According to HSE03, the (110) surface of TiTaNbRu3 (space group P4mm) (film thickness 8.6 Å) has a work function of 4.70 eV. According to HSE06, the (101) surface of Pd3Al (space group I4/mcm) (film thickness 4.4 Å) has a work function of 4.95 eV. According to mBEEF, the (100) surface of SrMgPd2Ga (space group I-4m2) (film thickness 6.3 Å) has a work function of 3.68 eV. At the r2SCAN level, a (010) film of TiIr (about 8 Å thick ({110} on the underlying tetragonal axes), with Co for the outermost Ir) shows a work function of 4.14 eV. According to HSE06, the (010) surface of Mg4La2PtAg (space group Amm2) (film thickness 8.8 Å) has a work function of 3.23 eV. At the HSE06 level, the (100) surface of Co3Ni (space group Pmmn) (film thickness 4.0 Å) (remark: doubtful) shows a work function of 4.44 eV. At the LDA level, the (100) surface of Fe5Ir (space group Cmmm) (8.1 Å film) shows a work function of 5.25 eV. At the r2SCAN level, the (10-10) surface of La3PdGa3Ge2 (space group P-62m) (18.8 Å film) shows a work function of 2.49 eV.